DFT results

BEEF-vdW on rescaled rev-vdW-DF2 geometries run on inward migration of F at the NiSi2(111) surface with Si termination, most weakly bound F adatom at a coverage of 5.9 atoms/nm² (3 per cell), the rest remaining adsorbed, from its most stable surface site to its most stable subsurface site within 2.58 Å of the surface (remark: not checked against measurements; a whole plane shifted sideways, so it may depend on the slab's size; the saddle leads to a state with another adatom moved) finished: energy barrier for the entire pathway, neglecting zero-point vibrational energy = 4.03 eV
rev-vdW-DF2 run on inward diffusion of O at the Si/Ti-terminated C54-TiSi2(131) surface, axes a < b < c, the most weakly bound atom of an adsorbed layer of 5.4 O atoms/nm² (4 per cell), with the others left on the surface, from its most stable site up to 2.15 Å deep to that 2.15 to 4.3 Å deep (remark: not checked against measurements; metastable, as a structure with another adatom moved lies lower) finished: energy barrier for the entire pathway, neglecting zero-point vibrational energy = 0.93 eV, zero-point vibrational energy (ZPVE) correction to the barrier height = -0.01 eV, rate prefactor ν at 300 °C = 5.8e+12 s⁻¹
RPBE//r2SCAN+rVV10 run on bixbyite-structure In2O3(111) surface hydroxylated with 3.4 bridge-bonded OH per nm², reaction OH* + HCOOH → O2CH* + H2O (surface group's replacement), 1.78 nm² surface cell (remark: not checked against measurements; no saddle was found; the barrier from the intact adsorbed state is unknown; the product isn't quite the equation's) finished: overall energy barrier including desorption (largest rise from any state to a later one) = 0.06 eV
r2SCAN+rVV10 on rescaled rev-vdW-DF2 geometries run on carbon outdiffusion at the molybdenum (111) surface, 1.9 C nm⁻², initial state: lowest-energy site 2.15–4.3 Å deep, final state: lowest-energy site ≤ 2.15 Å deep (remark: the same calculation in rev-vdW-DF2 missed its lab check) finished: energy barrier for the entire pathway, neglecting zero-point vibrational energy = 1.73 eV